Calculated properties

[PBE] tetragonal Ba2 O9 V5 [P4/mmm, tetragonal], treated as non-magnetic: mass density = 6.09 g/cm3, cohesive energy (E_coh) = 6.13 eV atom⁻¹, DOS(EF) = 0.31 per eV per atom
[r²SCAN] trigonal F1 Gd1 O5 Th2 [P-3m1, trigonal]: cell volume per atom = 14.4 Å³ per atom
[r²SCAN] orthorhombic As3 Cd4 Li1 [Imm2, orthorhombic]: E_f = -0.23 eV atom⁻¹
[PBE] tetragonal Li1 Pt1 Si1 [P4/nmm, tetragonal]: cell volume per atom = 17.3 Å³ per atom